## cubic Sc2O3 (Ia-3), interstitial Si, with the pure elements as reservoirs
r2SCAN with HSE06 band edges results
remark: a lower state may be missing; an unsure finite-size correction; not checked against measurements
defect formation energy at mid-gap: 1.18 eV
preferred defect charge q with the electron chemical potential at mid-gap: 4 e

## reaction of adsorbed Ta(CH3)3(NH2)Cl2 with adsorbed H to form adsorbed Ta(CH3)2(NH2)Cl2 and CH4 on the N-terminated (10-11) surface of ε-TaN
harmonic transition-state theory on rev-vdW-DF2 results
remark: this method missed its lab check on barriers; the barrier may be far too high, as the path may not begin at the reactant's lowest pose; the path may not begin at the reactant's pose
log10 of the reverse rate constant in s⁻¹ at 300 °C, per site at unit coverages: -15.1

## the Rh adatom on Al/Rh-terminated CsCl-type RhAl(110), ideal cut
RPBE results
remark: the same calculation in r2SCAN missed its lab check on pure metals' adatoms; uses lower magnetic states in which it wasn't relaxed
activation energy for migration along [001]: 0.84 eV
sum of formation and migration energies for diffusion along [001], stoichiometric composition at 300 °C: 2.56 eV
migration energy perpendicular to [001]: 0.84 eV
effective diffusion barrier across [001], formation energy plus migration barrier, stoichiometric crystal at 300 °C: 2.56 eV

## polar orthorhombic (Pca21) HfO2, (001) film at +2% biaxial strain
r2SCAN+rVV10 results
mean BEC of Hf: 5.20 e
mean BEC of O: -2.60 e

## a Si vacancy near the interface of pseudomorphic Si0.75Ge0.25 on Si(001), 7.5 Å into the Si from interface 1, at a site bonded to 4 Si
HISS results
remark: one site in one model; the same calculation in HSE06 missed its lab check
(+1/0) charge transition level above the VBM of Si0.75Ge0.25: 0.19 eV
(0/-1) charge transition level above the VBM of Si0.75Ge0.25: 0.62 eV
(-1/-2) charge transition level above the VBM of Si0.75Ge0.25: 0.94 eV

## MgAg2In (Fm-3m)
r2SCAN meta-GGA results
remark: not checked against measurements; the lattice has imaginary phonons at 295 K in one or more functionals
Mg s-orbital share of the PDOS at EF: 4 %
Mg p-state weight in the summed PDOS at EF: 5 %
Ag s-orbital share of the PDOS at EF: 8 %
Ag p-state weight in the summed PDOS at EF: 11 %
Ag-d fraction of the projected DOS at the Fermi energy: 9 %
In s-orbital share of the PDOS at EF: 7 %

## bare Cu(111) slab, reaction MeSH → CH3S* + H* (by C-H scission; MeSH = methanethiol), 0.88 nm² supercell
optB88-vdW//r2SCAN+rVV10 results
remark: not checked against measurements
ΔE, separated reactants → adsorbed products: 0.17 eV

## oxygen vacancy (V_O) in the vicinity of the Si2N2O/Si(001) interface, d = 2.3 Å from interface 2 into a-Si2N2O, local coordination 2 × Si
r2SCAN meta-GGA results
remark: one site in one model; shallow levels aren't counted
charge state stable for all Fermi levels in the Si band gap: 0.00 e

## 4H-SiC (P63mc), Mg on Si's site next to Si on C's site, 4H polytype, charge 0, C3v symmetry, atom: the defect's Mg, with 4 C and 4 Si as neighbours
r2SCAN meta-GGA results
largest eigenvalue of the on-site force-constant matrix (all other atoms held fixed): 18.6 eV/Å²
intermediate principal value of the onsite force-constant tensor Φii (all other atoms clamped): 18.0 eV/Å²
smallest eigenvalue of the on-site force-constant matrix with all other atoms held fixed: 15.5 eV/Å²

## clean α-Al2O3(0001) slab, surface Al atom (bonded to 5 O; 1.5 Å below the adsorbate-free surface's top heavy atom) beside reacted SiMe3(OMe) (split into C3H9OSi (on Al and O) and CH3 (on Al)), θ = 0.73 nm⁻²
HSE06 ΔSCF on r2SCAN+rVV10 geometries results
remark: its lab check passed, but had no case like this; its calibration, in a metal, may not carry over; other products may be lower
Al 2p3/2 BE (vs. E_vac of the adsorbate-free surface, one-point calibration to experiment): 78.82 eV

## Si(100)-(2×1), with one NH2 and one H on each dimer, and every NH2 on the same side of the row, Mo atom (in Cl2MoO; bonded to O and 2 Cl, and to 2 N of the surface) of reacted MoO2Cl2 (split into Cl2MoO (on N) and O (on Si)), coverage 0.85 per nm²
HSE06 ΔSCF on r2SCAN+rVV10 geometries results
remark: its lab check passed, but had no case like this; its calibration, in a metal, may not carry over; other products may be lower; less sure, as electrons probably drifted into a level that the hole pulls down; less sure for a transition metal in a compound
Mo 3d5/2 BE (vs. E_vac of the adsorbate-free surface, one-point calibration to experiment): 234.11 eV

## amorphous InGaZnO4, O atom (bonded to 2 In, 1 Ga and 1 Zn; 2.77 Å from the defect) at an O vacancy (charge 0; the missing O was bonded to 3 In and 1 Zn; nearest metals Zn at 1.6 Å, In at 1.6 Å, In at 2.3 Å, In at 2.5 Å and Ga at 3.6 Å)
LAK on r2SCAN geometries results
remark: such values missed their lab check; a learned potential made the glass
oxygen-17 quadrupolar coupling C_Q: 2.62 MHz

## gallium zinc oxide (amorphous, 2 Ga per 1 Zn), Ga atom (bonded to 4 O; 3.64 Å from the defect) at interstitial H (charge -1; as a hydroxyl; nearest metals Ga at 2.5 Å, Ga at 2.5 Å, Zn at 2.6 Å, Zn at 2.7 Å and Ga at 3.1 Å)
LAK on r2SCAN geometries results
remark: such values missed their lab check; a learned potential made the glass; metals trap two of the electrons, and in HSE06 such forms are almost never as stable as charge +1; includes a lasting rearrangement of the glass
⁷¹Ga quadrupole coupling constant (C_Q): -18.8 MHz

## a-SiO2 (4.1 OH/nm²), O atom (in C4H11O2Si; bonded to H and Si; accepting an H bond from O, donating an H bond to O) of the adsorbed product of the step O-Si(nPr)(OMe)2* + H2O → O-Si(nPr)(OH)(OMe)* + MeOH (earlier: Si(nPr)(OMe)3 binds at O-H and loses OMe as MeOH), θ = 0.69 nm⁻²
HSE06 ΔSCF on r2SCAN+rVV10 geometries results
remark: its lab check passed, but had no case like this; one small patch, and a learned potential made the glass; the surface is metastable, as it has a lower form; the product may have lower forms
O 1s BE (vs. E_vac of the adsorbate-free surface, one-point calibration to experiment): 538.06 eV
O 1s binding energy shift relative to the substrate peak: -0.11 eV

## wurtzite Al0.67Sc0.33N with Ga on 8.33% of the cation sites, stress-free, one quasi-random Al28Sc16Ga4N48 cell, single domain
r2SCAN meta-GGA results
remark: not checked against measurements
piezoelectric stress coefficient e33: 2.35 C/m²
piezoelectric stress coefficient e31: -0.70 C/m²
piezoelectric stress coefficient e15: -0.24 C/m²
e31,f: -2.11 C/m²

## aqueous-phase hydrolysis of the Ga-Sb linkage by water in the GaCl2(H2O)-SbH2 cluster representing GaSb, microsolvated by 3 additional waters, hydrolysis in pure water
ωB97M-V/SMD//B3LYP-D4 results
remark: this method missed its lab check; the metal has fewer neighbors than in many solids, so may react far more easily than its film; the metal may hold too few waters; ωB97M-V's barriers on metals are below measured ones
effective activation Gibbs energy at 25 °C (maximum rise above the lowest preceding minimum, reactants included): 96.2 kJ/mol
log10(k_Eyring/s⁻¹) per bond at 25 °C in pure water: -4.1

## scission of SiCl2I* into SiClI* and Cl* on the (100) face of the δ phase of Ni2Si terminated by Ni (axes b < a < c)
optB88-vdW//rev-vdW-DF2 results
remark: the same calculation in rev-vdW-DF2 missed its lab check; a bond is so stretched that an adsorbate may be little more than its pieces
forward activation barrier from the adsorbed reactant: 0.36 eV

## reaction WCl5(NH2)(g) + e⁻ → WCl4(NH2)(g) + Cl⁻(g)
r2SCAN-D4//ωB97X-D3(BJ) results
remark: not checked against measurements
minimum energy thermochemically required for the reaction at 0 K: -1.37 eV

## Al–N scission by 2 HF(aq) in the Al(OH)2(H2O)-NHAl(OH)2(H2O) cluster representing AlN, reactants plus 3 explicit H2O, preformed etchant complex conc. 1 M, incoming group attaches to the metal first
LC-ωPBE-D3(BJ)/SMD//B3LYP-D4 results
remark: this method missed its lab check; includes the metal's uptake of water; the metal may hold too few waters; forms with a further bridge, which can be much lower, were left out
G(reactant complex) − G(separated reactants) at 25 °C: -17.4 kJ/mol
Gibbs free energy difference ΔG at 25 °C of transition state 1 (Al-F formation accompanied by H transfer) with respect to the sum of the isolated reactants: 10.0 kJ/mol
relative free energy ΔG of IM1 at 25 °C (bond still intact, new ligand other than water at the metal centre, separated reactants taken as zero): -50.1 kJ/mol
ΔG of TS2 vs. separated reactants (Al–F formation, 25 °C): -18.4 kJ/mol
free energy of intermediate 2, with the bond unbroken and a new non-aqua ligand on the metal centre, relative to the isolated reactants at 25 °C: -88.7 kJ/mol
Gibbs free energy of the product complex relative to the separated reactants at 25 °C: -115.9 kJ/mol

## gas-phase reaction Cr(CO)5(N2) → Cr(CO)5 + N2
a collision-limit estimate on CCSD(T)//PBE0-D3(BJ) results
remark: not checked against measurements
log₁₀ of the upper-bound high-pressure-limit rate coefficient in s⁻¹ at 200 °C: 7.6
log₁₀ of the upper-bound high-pressure-limit rate coefficient in s⁻¹ at 300 °C: 9.3
log₁₀ of the upper-bound high-pressure-limit rate coefficient in s⁻¹ at 400 °C: 10.6

## wurtzite Al0.75Sc0.25N with Ga on 16.7% of the cation sites, (0001) film at +2% biaxial strain, one quasi-random Al28Sc12Ga8N48 cell, single domain
DFT-LDA results
remark: not checked against measurements
elastic constant C11: 302 GPa
elastic constant C12: 137 GPa
elastic constant C13: 128 GPa
elastic constant C33: 198 GPa
elastic constant C44: 108 GPa

## a 4-atom Ru cluster on bare MgO(100), lowest form found, unreacted with the surface
HSE06+D3(BJ)//r2SCAN+rVV10 results
remark: the same calculation in r2SCAN+rVV10 missed its lab check; the program warned about an electronic state
Eb = [n E_adatom/slab − E_cluster/slab − (n − 1) E_slab]/n: 1.64 eV
energy released per atom on forming the adsorbed cluster from free gas-phase atoms (positive if exothermic): 2.93 eV
energy to split into supported clusters of 2 and 2 atoms: 2.30 eV

## gaseous Ru(tmm)(CO)3, tmm: trimethylenemethane
PBE0-D3(BJ) results
permanent electric dipole moment: 1.61 D
energy of the highest occupied molecular orbital (HOMO): -7.58 eV
calculated HOMO-LUMO gap: 6.75 eV
zero-point energy (ZPE): 299.6 kJ/mol
absolute entropy at 298 K and standard pressure: 428 J/(mol K)

## gallium-doped Hf0.5Zr0.5O2 in the polar Pca2_1 phase, Ga on 6.25% of cation sites with compensating V_O on 1.56% of O sites, (111) film, +1% biaxial strain, Hf15Zr15Ga2O63 SQS cell, single domain, axis 1 = long axis, axis 3 ∥ P (fluorite reference)
r2SCAN meta-GGA results
remark: not checked against measurements
elastic constant C11: 283 GPa
elastic constant C22: 372 GPa
elastic constant C33: 385 GPa
elastic constant C23: 124 GPa
elastic constant C13: 81 GPa
elastic constant C12: 104 GPa